First-principles data

Compound; Method; Remark; Diffusion barrier of the Zr_MoV_Mo pair [eV]
Zr diffusion in bulk bcc Mo; RPBE; the same calculation in r2SCAN missed its lab check; 1.30